| Crystal | Symmetry | Theory | Result |
|---|---|---|---|
| Cu11Sr3 | Immm, No. 71 | r²SCAN | formation energy -0.02 eV per atom |
| K3SiTe3 | C2/m | r2SCAN+rVV10 | electron effective mass 0.62 electron masses |
| TiCaTlBr6 | C2/c, No. 15 | r2SCAN+U+rVV10 | electron effective mass 5.40 electron masses |
| C4H14CdCl2N2O5S | P21, No. 4 | HSE | calculated band gap 5.93 eV |